isolated Zr⁰–Ba⁰ atom pair, most stable electronic state found within the spin-unrestricted approach by scalar-relativistic LDA (remark: unlike r2SCAN's) -> net number of unpaired spins (1 Å apart) 0.00, net number of unpaired spins (2 Å apart) 0.00, net number of unpaired spins (2.2 Å apart) 0.00, net number of unpaired spins (2.4 Å apart) 0.00
an isolated pair of neutral He and Cd atoms, lowest electronic state found, spin-unrestricted by scalar-relativistic MP2 (remark: unlike r2SCAN's) -> net number of unpaired spins (0.3 Å apart) 0.00